Calculated properties

Task: estimate the DFT (PBE) result for Mg₂PBr in P6̄m2.
Answer: m_h* (harmonic average over directions) 0.605 m_0